Task: estimate the MEAM (force field) result for tetragonal CoFeMn6Ni4 (No. 139).
Answer: volume per atom 11.7 Å³ per atom

Q: What does DFT (r2SCAN) give for hexagonal AuGeSc (No. 186)?
A: The electronic density of states near the Fermi level (within about 0.2 eV) is 0.320 states/eV per atom.

Task: estimate the PET-OMat-S (machine-learned potential) result for monoclinic C3Si3Sn2 (No. 6).
Answer: B_0 86 GPa

Task: estimate the DFT-PBEsol result for In4GaAsSb4 (R3m) (remark: without LO-TO splitting).
Answer: maximum zone-center phonon frequency (no LO-TO splitting) 205 cm^-1

Q: What does DD-PBE0 give for monoclinic AlBInP3 (No. 8)?
A: The calculated minimum direct band gap is 1.202 eV.

Task: estimate the AK13 result for KGaGeSe4 (I-4).
Answer: average high-frequency dielectric constant 4.671, direction-averaged n(0) 2.161 and linear birefringence (e-ray index minus o-ray index) -0.075

Task: estimate the DFT (r2SCAN) result for trigonal Al3As4Sb (No. 156).
Answer: volume per atom 25.4 Å³ per atom

Task: estimate the TASK result for monoclinic AlCsS2 (No. 15) (uniaxial [010] strain of +1.6%).
Answer: calculated minimum direct band gap 5.788 eV

Q: What does DFT (r2SCAN) give for RbSrCaO6I (R3)?
A: The total (electronic + ionic) dielectric constant is 8.7.

Task: estimate the DFT (r2SCAN) result for tetragonal Al4CuZn (No. 141).
Answer: electronic density of states near the Fermi level (within about 0.4 eV) 0.239 states/eV per atom

Q: What does DFT (r2SCAN) give for monoclinic N3Nb2V (No. 8)?
A: The calculated density is 7.609 g/cm3, the mean nearest-neighbour distance is 2.142 Å, the unit-cell parameter a is 7.511 Å, the lattice parameter b is 2.898 Å, the length of lattice vector c is 5.727 Å and the lattice angle β of the conventional cell is 102.5 degrees.

Task: estimate the PET-OMAD-S+D3(BJ) (machine-learned potential) result for tetragonal GaInN4Sc2 (No. 99).
Answer: volume per atom 10.9 Å³ per atom